Computed values

r2SCAN predicts that AuInSn2 (space group P-6m2) has a unit-cell parameter a of 4.410 Å, a lattice constant c of 12.33 Å, a crystal density of 8.783 g/cc and a mean nearest-neighbor separation of 2.909 Å. PBEsol gives Ag₉CuIn₂Sn₄ (space group Cm, No. 8) a unit-cell parameter a of 10.61 Å, a b-axis lattice constant of 9.646 Å, a lattice constant c of 5.931 Å, a crystal density of 9.522 g/cc, a mean nearest-neighbor separation of 2.856 Å and a lattice angle β of the conventional cell of 92.21 degrees. PBE gives SrCr₂Ga₃ (space group Cmcm, No. 63) a unit-cell parameter a of 10.52 Å, a b-axis lattice constant of 8.594 Å and a lattice constant c of 5.058 Å. PBEsol gives rhombohedral lanthanum aluminate (uniaxial [0001] strain of +3%) a unit-cell parameter a of 5.323 Å, a lattice constant c of 13.44 Å, a crystal density of 6.463 g/cc, a mean nearest-neighbor separation of 2.023 Å, a minimum first-shell coordination distance d_min of La of 2.476 Å and a maximum distance from La to its first-shell neighbors of 2.847 Å. As measured, unstrained LaAlO3 (perovskite, R-3c) has a density of 6.532 g/cm³ (from unit-cell volume). As measured, unstrained LaAlO3 (pseudocubic, R-3c) has a = 3.792 Å (298 K, pseudocubic cell). PBEsol predicts that cobalt disilicide (space group P3̄m1, No. 164) (under 4 GPa pressure) has a unit-cell parameter a of 2.755 Å, a lattice constant c of 5.317 Å, a crystal density of 5.468 g/cc, a mean nearest-neighbor separation of 2.295 Å and a ⟨d⟩ from the Si site to its 3 NNs of 2.295 Å. Measurements on CoSi2 (cubic, Fm-3m) at ambient pressure find a density of 4.954 g/cm³. PBE predicts that Nb₇Co₆ (space group R3̄m, No. 166) has a unit-cell parameter a of 4.971 Å, a lattice constant c of 26.05 Å, a crystal density of 8.971 g/cc, a mean nearest-neighbor separation of 2.544 Å, a minimum first-shell coordination distance d_min of Co of 2.426 Å and a maximum distance from Co to its first-shell neighbors of 3.013 Å. PBEsol gives BaSrZrTiO₆ (space group Pmmm, No. 47) a unit-cell parameter a of 4.075 Å, a b-axis lattice constant of 5.713 Å, a lattice constant c of 5.719 Å, a crystal density of 5.738 g/cc and a mean nearest-neighbor separation of 2.160 Å. PBEsol gives InAlSn4N2 (space group P-6m2) a unit-cell parameter a of 3.252 Å, a lattice constant c of 16.88 Å, a crystal density of 6.923 g/cc and a mean nearest-neighbor separation of 2.584 Å. PBEsol gives Zn₂HfSiO₆ (space group R3, No. 146) a unit-cell parameter a of 5.053 Å, a lattice constant c of 13.46 Å, a crystal density of 7.254 g/cc and a mean nearest-neighbor separation of 1.862 Å. PBE gives Pd₃Rh₃SbBi₅ (space group Cm, No. 8) (uniaxial [010] strain of +1.2%) a unit-cell parameter a of 13.51 Å, a b-axis lattice constant of 4.298 Å, a lattice constant c of 9.202 Å, a crystal density of 11.20 g/cc, a mean nearest-neighbor separation of 2.774 Å and a minimum first-shell coordination distance d_min of Rh of 2.728 Å. PBE predicts that CsRbLi₄I₆ (space group C2/m, No. 12) has a unit-cell parameter a of 7.924 Å, a b-axis lattice constant of 14.75 Å, a lattice constant c of 7.922 Å, a crystal density of 3.729 g/cc, a mean nearest-neighbor separation of 3.002 Å and a lattice angle β of the conventional cell of 104.3 degrees. PBEsol predicts that KLiTa₂O₆ (space group R3, No. 146) (uniaxial [0001] strain of +1%) has a unit-cell parameter a of 5.531 Å, a lattice constant c of 14.03 Å, a crystal density of 6.753 g/cc, a mean nearest-neighbor separation of 2.016 Å, a minimum first-shell coordination distance d_min of Ta of 1.916 Å and a maximum distance from Ta to its first-shell neighbors of 2.082 Å. PBEsol gives CdMg₃S₂Se₂ (space group Cmm2, No. 35) (-0.75% equibiaxial strain in (001)) a unit-cell parameter a of 8.182 Å, a b-axis lattice constant of 8.193 Å, a lattice constant c of 5.889 Å, a crystal density of 3.427 g/cc, a mean nearest-neighbor separation of 2.491 Å and a minimum first-shell coordination distance d_min of Se of 2.551 Å. PBEsol gives Ni₅AuZn₆ (space group Pmmm, No. 47) a unit-cell parameter a of 3.386 Å, a b-axis lattice constant of 5.355 Å, a lattice constant c of 8.036 Å, a crystal density of 10.06 g/cc, a mean nearest-neighbor separation of 2.511 Å and a minimum first-shell coordination distance d_min of Zn of 2.481 Å. PBE predicts that TiW2Ta2 (space group Cm) (-2.4% uniaxial strain along [001]) has a unit-cell parameter a of 13.46 Å, a b-axis lattice constant of 4.603 Å, a lattice constant c of 2.746 Å, a crystal density of 15.30 g/cc, a mean nearest-neighbor separation of 2.746 Å and a minimum first-shell coordination distance d_min of W of 2.746 Å. PBEsol predicts that CeAlSn (space group I4₁md, No. 109) has a unit-cell parameter a of 4.352 Å, a lattice constant c of 15.76 Å, a crystal density of 6.362 g/cc, a mean nearest-neighbor separation of 2.823 Å, a minimum first-shell coordination distance d_min of Ce of 3.335 Å and a maximum distance from Ce to its first-shell neighbors of 3.431 Å. PBE+U predicts that BaSmMnO₄ (space group Aem2, No. 39) has a unit-cell parameter a of 5.603 Å, a b-axis lattice constant of 5.501 Å and a lattice constant c of 13.16 Å. PBE+D3(BJ) gives MgSnO₂ (space group P4mm, No. 99) a unit-cell parameter a of 3.932 Å, a lattice constant c of 13.16 Å, a crystal density of 4.284 g/cc, a mean nearest-neighbor separation of 2.102 Å, a minimum first-shell coordination distance d_min of Sn of 2.248 Å and a maximum distance from Sn to its first-shell neighbors of 2.282 Å. PBE predicts that PdAg₄Cd₂In (space group R3̄m, No. 166) (under 6 GPa pressure) has a unit-cell parameter a of 4.633 Å, a lattice constant c of 22.95 Å, a crystal density of 10.24 g/cc, a mean nearest-neighbor separation of 2.803 Å, a minimum first-shell coordination distance d_min of Ag of 2.764 Å and a maximum distance from Ag to its first-shell neighbors of 3.321 Å. PBEsol predicts that HfTi₃Si₄ (space group Pm, No. 6) (+1% equibiaxial strain in (001)) has a unit-cell parameter a of 5.085 Å, a b-axis lattice constant of 3.690 Å, a lattice constant c of 6.507 Å, a crystal density of 5.908 g/cc, a mean nearest-neighbor separation of 2.506 Å and a minimum first-shell coordination distance d_min of Ti of 2.553 Å. PBEsol gives VNbO4 (space group Cm) a unit-cell parameter a of 12.26 Å, a b-axis lattice constant of 3.897 Å, a lattice constant c of 6.542 Å, a crystal density of 4.619 g/cc, a mean nearest-neighbor separation of 1.884 Å and a lattice angle β of the conventional cell of 107.0 degrees. PBEsol gives MnRhCuSn (space group F-43m) (at 15 GPa) a unit-cell parameter a of 6.005 Å, a crystal density of 10.43 g/cc, a mean nearest-neighbor separation of 2.600 Å and a ⟨d⟩ from the Cu site to its 8 NNs of 2.600 Å. PBEsol gives Al₄TeSeP₂ (space group Fmm2, No. 42) (under 6 GPa pressure) a unit-cell parameter a of 6.108 Å, a b-axis lattice constant of 9.179 Å, a lattice constant c of 10.42 Å, a crystal density of 4.279 g/cc, a mean nearest-neighbor separation of 2.449 Å and a minimum first-shell coordination distance d_min of Al of 2.345 Å. PBE+U predicts that K₃VSi₂O₇ (space group Cmcm, No. 63) has a unit-cell parameter a of 5.615 Å, a b-axis lattice constant of 9.688 Å and a lattice constant c of 13.65 Å.